1. short-circuited Ru(0001)/Hf$_{0.5}$Zr$_{0.5}$O$_{2}$(111)/Ru(0001) capacitor with a polar Pca2_1 film, 6 cation planes thick, ordered alloy, hcp Ru strained to fit the film, abrupt single-domain model, polarization counted from cubic fluorite, with Ta in place of all the outermost cations and 1/2 O added for each outermost cation at its top interface, polarized away from the top interface, at the interface that the polarization points away from: r2SCAN+rVV10 (remark: not checked against measurements) distance from the film's outermost cations to the electrode's first plane 3.33 Å, buckling of the electrode's first plane 0.16 Å, Bader charge of the nearer half of the electrode 2.49 e/nm², mean Bader charge of the film's outermost O -1.16 e, greatest height of the film's O beyond its outermost cations 1.74 Å